Calculated properties

HSE06 on r2SCAN geometries run on amorphous In-Ga-Zn-O (In:Ga:Zn = 1:4:1), Ga atom (bonded to 4 O at 1.82 to 1.86 Å) (the 3rd highest in coupling of 3 such), sample 3, generated by quenching, no defect introduced (remark: such values missed their lab check; a learned potential made the glass) finished: quadrupole coupling C_Q of ⁷¹Ga = -8.0 MHz
rev-vdW-DF2 run on β-Si3N4(10-10) with 4.5 NH2/nm² and 4.5 NH/nm², band of the N-H stretch of NH bonded to two Si (5 modes per cell) at the reacting site before the step N-H* + HfCl4 → N-HfCl3* + HCl, in-plane cell area of 1.3 nm² (remark: not checked against measurements) finished: infrared intensity (per cell, field normal to the surface) = 16 km/mol
HISS run on Si vacancy with added 2 H near the interface of pseudomorphic Si0.75Ge0.25 on Si(001), z = 3.4 Å into Si, with z = 0 at interface 1 (remark: one site in one model; one charge is only metastable; the same calculation in HSE06 missed its lab check) finished: transition level above valence band of Si0.75Ge0.25 (+2/+1) = -0.31 eV, transition level above valence band of Si0.75Ge0.25 (-1/-2) = 1.32 eV
r2SCAN+rVV10 run on α-cristobalite SiO2(101) with a single-silanol density of 4.9 nm⁻², band of the Si-O stretch of O bonded to Hf and Si (mixed with the Hf-O stretch of O bonded to Hf and Si; one mode per cell) at the reacting site before the step O-Hf(OMe)3* → O-HfH(OMe)2* + H2C=O (earlier: Hf(OMe)4 monomer binds at O-H and loses OMe as MeOH), in-plane cell area of 1.6 nm² (remark: not checked against measurements) finished: infrared intensity (per cell, field normal to the surface) = 450 km/mol
r2SCAN+rVV10 run on SiMe4 adsorbed on bare Al(111), molecularly adsorbed at 0.91 per nm² (remark: some Bader basins are ill defined) finished: net Bader charge on the adsorbate = -0.06 e
r²SCAN run on O-containing N vacancy near the interface of a SiO2 layer on Si3N4, z = 1.1 Å into amorphous SiO2, with z = 0 at interface 1 (remark: one site in one model; the same calculation in HSE06 missed its lab check) finished: transition level above valence band of amorphous Si3N4 (+1/0) = 1.69 eV, transition level above valence band of amorphous Si3N4 (0/-1) = 2.14 eV
harmonic transition-state theory on r2SCAN+rVV10//rev-vdW-DF2 run on step from cyclo[C(CH3)(O)CHCCHCH]* and O* (initial state) to cyclo[C(CH3)(O)CHCCCH]* and OH* (final state) on the Rh(100) facet (remark: the same calculation in rev-vdW-DF2 missed its lab check on barriers) finished: log10 of the forward rate constant in s⁻¹ (200 °C, per site at unit coverages) = 0.3, log10 of the forward rate constant in s⁻¹ (300 °C, per site at unit coverages) = 2.4, log10 of the forward rate constant in s⁻¹ (400 °C, per site at unit coverages) = 4.0, log10 of the backward rate constant in s⁻¹ (300 °C, per site at unit coverages) = 3.5
r²SCAN run on monoclinic HfO2 (P21/c), S on O's site next to a vacancy of O, on the O site with 3 Hf neighbours at a mean 2.08 Å and the O site with 3 Hf neighbours at a mean 2.08 Å, net spin 0 μB at charge 0 and 1 μB at charge -1, in a metastable form at charge 0 (remark: one charge is never the lowest (negative U)) finished: mass-weighted displacement ΔQ between the charge states (0/-1) = 2.75 amu^½ Å, largest displacement of an atom between the charge states (0/-1) = 0.15 Å
HSE06 on r2SCAN+rVV10 geometries run on MoS2 (6 layers, AbA CaC AbA CaC AbA BcB), stacking written from the bottom layer up, anion sites capitalized (remark: not checked against measurements) finished: calculated band gap = 1.49 eV
detailed balance with unit sticking on rev-vdW-DF2 run on Al(C2H5)2Cl adsorbed on Al-terminated θ-CuAl2(001) (remark: this method missed its lab check on binding energies) finished: log10 of the desorption rate constant in s⁻¹ (200 °C) = 1.8
r²SCAN run on a-InGaO (In:Ga = 1:5), Ga atom (bonded to 5 O; to 4 O without the defect; 3.79 Å from the defect) at an O vacancy with two H 3.9 and 4.1 Å away (charge 0; as two H on metals; the missing O was bonded to 3 Ga; the metals nearest to the vacant site are Ga at 2.1 Å, Ga at 2.1 Å, Ga at 2.8 Å, Ga at 2.9 Å and Ga at 2.9 Å) (remark: such values missed their lab check; a learned potential made the glass; includes a lasting rearrangement of the glass) finished: quadrupole coupling C_Q of ⁷¹Ga = 16.1 MHz, field-gradient asymmetry η = 0.62
RPBE run on Sn at the Σ3 (112)[1-10] symmetric tilt grain boundary in fcc Ir, one solute atom per 0.72 nm² (remark: only its sign in r2SCAN was checked against measurements) finished: Rice-Wang change in the work of separation per solute atom (negative if embrittling) (solute left where the cleavage finds it) = -2.10 eV
HSE06 at r2SCAN's lattice run on zinc-blende Si0.5Ge0.5, phosphorus substitutional on germanium paired with an oxygen interstitial (P(Ge)–O(i)), an ordered alloy, charge -1, C2v symmetry, local vibrational mode: the 3rd highest of 8 finished: harmonic wavenumber (64-site cell, one k-point) = 474 cm-1
r2SCAN+rVV10//rev-vdW-DF2 run on the reaction N2H4* → 2 NH2* on Ru(10-15) precovered with 0.6 cymene per nm², 1.69 nm² cell, cymene: p-cymene (remark: the same calculation in rev-vdW-DF2 missed its lab check on clean surfaces' barriers; the search may have missed a lower arrangement of the layer; the clean surface's cell may differ in width) finished: energy of the transition state less that on the clean surface, both relative to the gas = 0.37 eV
r²SCAN run on initially bare TiN(100) surface with N replaced by 3 Cl (5.6 per nm²), recoil ejection of TiCl3 from the surface, whole TiCl3 group kicked along the outward surface normal, 2 Ti–Cl bonds to the surface, group's Ti atom 1.39 Å below the topmost atom, 0.71 nm² cell, 0 K finished: mean length of its Ti-Cl bonds to the surface (before the kick) = 2.42 Å, mean Ti-Cl bond length within the group (before the kick) = 2.20 Å, total Bader charge of the group (before the kick) = 0.51 e, Bader charge of the kicked Ti (before the kick) = 1.98 e, mean Bader charge of the Cl bonded to it (before the kick) = -0.63 e
optB86b-vdW on r2SCAN geometries run on V2N (P-31m), dissolved Bi, rich limits set by the pure elements or spontaneous vacancies, ignoring other compounds (remark: the same calculation in r2SCAN missed its lab check; this route is in doubt) finished: equilibrium activation energy of diffusion by V vacancies, from its most stable site (V-rich) = 3.47 eV, equilibrium activation energy of diffusion by V vacancies, from its most stable site (N-rich) = 1.82 eV